DFT results

clean rutile SnO$_{2}$(110) surface, ligand transfer O* + SOCl2 → O-SOCl* + Cl*, which hands Cl to a top Sn atom (originally bonded to 5 O), cell area 1.29 nm² by r²SCAN+rVV10 (remark: sensitive to the slab's thickness) → Cl-Sn separation at the saddle point (bond formed in the reaction) 2.55 Å, S-O separation at the saddle point (bond formed in the reaction) 2.40 Å, sulfur-chlorine distance in the transition-state geometry, for the bond that breaks 2.52 Å, ω$_{imag}$ at the TS, lower bound on its absolute value 79 1/cm